When the reaction Ru(C6H6)(chd)* → Ru(cyclo[CCHCHCHCHCH])(chd)* + H* on Ru(0001) precovered with 10.1 H per nm² (1.59 nm² cell, chd: 1,3-cyclohexadiene) is calculated with harmonic transition-state theory on RPBE//rev-vdW-DF2 (remark: the search may have missed a lower arrangement of the layer; may be too fast, as any rise to the separated fragments isn't counted; the reactant is unbound in this method, so this means little), the log10 k_fwd (s⁻¹) at 200 °C is 9.4, the log10 k_fwd (s⁻¹) at 300 °C is 10.0 and the log10 k_fwd (s⁻¹) at 400 °C is 10.5. We ran harmonic transition-state theory on optB88-vdW//rev-vdW-DF2 on the reaction HCOOH* + F* → HCOO* + HF* on Mo(110) precovered with 10.7 F per nm² (1.12 nm² cell) (remark: the same calculation in rev-vdW-DF2 missed its lab check on clean surfaces' barriers; the layer rearranges into a higher form than its reference, and a lower one may exist; the layer has a lower arrangement that the search missed) and found that its base-10 logarithm of the per-site forward rate constant in s⁻¹ at 200 °C and unit coverages is 7.7, its base-10 logarithm of the per-site forward rate constant in s⁻¹ at 300 °C and unit coverages is 8.5 and its base-10 logarithm of the per-site forward rate constant in s⁻¹ at 400 °C and unit coverages is 9.1.